- Hf2WIn [P4/mmm]: rSCAN energy of formation -0.2 eV/atom
- AlIn4N4Sb [R3m]: r2SCAN energy of formation -0.1 eV/atom
- ScSbSe3 [P21/m]: PET-OMAD-S (machine-learned potential) energy of formation -1.0 eV/atom
- ordered Cs0.5K0.5GeF3 [Pm]: LDA (remark: doubtful: it includes the strain energy of another functional's geometry) energy of formation -2.6 eV/atom